DFT results

[DFT-r2SCAN] Sr2Pt3ZnGe4 (No. 115): strontium electric field gradient (Vzz) = 2.11 ×10²¹ V/m², Sr quadrupolar asymmetry parameter ηQ = 0.80, magnitude of the Sr quadrupole coupling constant = 15.6 MHz, max. NQR freq. (Sr) = 2.46 MHz, zinc electric field gradient (Vzz) = -1.25 ×10²¹ V/m², Zn quadrupolar asymmetry parameter ηQ = 0.00
[DFT-r2SCAN] CsTl2GaF6 (No. 166): gallium electric field gradient (Vzz) = 1.18 ×10²¹ V/m², Ga quadrupolar asymmetry parameter ηQ = 0.00, magnitude of the Ga quadrupole coupling constant = 4.89 MHz, max. NQR freq. (Ga) = 2.45 MHz, fluorine electric field gradient (Vzz) = 7.26 ×10²¹ V/m², F quadrupolar asymmetry parameter ηQ = 0.08
[DFT-r2SCAN] RaSi2P2 (P42mc): phosphorus electric field gradient (Vzz) = -6.92 ×10²¹ V/m², P quadrupolar asymmetry parameter ηQ = 0.91
[r2SCAN+U] Ca2ScWO6 (No. 14): calcium electric field gradient (Vzz) = -2.53 ×10²¹ V/m², Ca quadrupolar asymmetry parameter ηQ = 0.28, magnitude of the Ca quadrupole coupling constant = 2.50 MHz, max. NQR freq. (Ca) = 0.531 MHz, scandium electric field gradient (Vzz) = 2.92 ×10²¹ V/m², Sc quadrupolar asymmetry parameter ηQ = 0.27
[r2SCAN+rVV10] C6H4CuNO2 (No. 43): nitrogen electric field gradient (Vzz) = -5.77 ×10²¹ V/m², N quadrupolar asymmetry parameter ηQ = 0.16, magnitude of the N quadrupole coupling constant = 2.85 MHz, max. NQR freq. (N) = 2.25 MHz, copper electric field gradient (Vzz) = -10.5 ×10²¹ V/m², Cu quadrupolar asymmetry parameter ηQ = 0.36
[DFT-r2SCAN] CaZnP2O7 (No. 14): calcium electric field gradient (Vzz) = 1.48 ×10²¹ V/m², Ca quadrupolar asymmetry parameter ηQ = 0.41, magnitude of the Ca quadrupole coupling constant = 1.46 MHz, max. NQR freq. (Ca) = 0.308 MHz, zinc electric field gradient (Vzz) = 5.65 ×10²¹ V/m², Zn quadrupolar asymmetry parameter ηQ = 0.56
[r2SCAN+rVV10] SiC2N6H12F6 (No. 12): silicon electric field gradient (Vzz) = 0.114 ×10²¹ V/m², Si quadrupolar asymmetry parameter ηQ = 0.91, carbon electric field gradient (Vzz) = 2.77 ×10²¹ V/m², C quadrupolar asymmetry parameter ηQ = 0.02
[DFT-r2SCAN] YSn2 (Cmcm): yttrium electric field gradient (Vzz) = -0.79 ×10²¹ V/m², Y quadrupolar asymmetry parameter ηQ = 0.69
[r2SCAN+rVV10] RbNaBeBr4 (No. 11): rubidium electric field gradient (Vzz) = -2.02 ×10²¹ V/m², Rb quadrupolar asymmetry parameter ηQ = 0.93, magnitude of the Rb quadrupole coupling constant = 6.53 MHz, max. NQR freq. (Rb) = 3.71 MHz, sodium electric field gradient (Vzz) = -0.43 ×10²¹ V/m², Na quadrupolar asymmetry parameter ηQ = 0.67
[r2SCAN+U] NaCrVF6 (No. 163): sodium electric field gradient (Vzz) = 0.032 ×10²¹ V/m², Na quadrupolar asymmetry parameter ηQ = 0.00, magnitude of the Na quadrupole coupling constant = 0.081 MHz, max. NQR freq. (Na) = 0.040 MHz, chromium electric field gradient (Vzz) = 0.99 ×10²¹ V/m², Cr quadrupolar asymmetry parameter ηQ = 0.00
[DFT-r2SCAN] BaRhAg2In4 (No. 166): barium electric field gradient (Vzz) = -0.04 ×10²¹ V/m², rhodium electric field gradient (Vzz) = -0.65 ×10²¹ V/m², Rh quadrupolar asymmetry parameter ηQ = 0.00, silver electric field gradient (Vzz) = -0.18 ×10²¹ V/m², Ag quadrupolar asymmetry parameter ηQ = 0.00
[DFT-r2SCAN] Nb3VS6 (P6322): vanadium electric field gradient (Vzz) = 1.88 ×10²¹ V/m², V quadrupolar asymmetry parameter ηQ = 0.00, magnitude of the V quadrupole coupling constant = 2.36 MHz, max. NQR freq. (V) = 0.506 MHz, sulfur electric field gradient (Vzz) = 2.42 ×10²¹ V/m², S quadrupolar asymmetry parameter ηQ = 0.12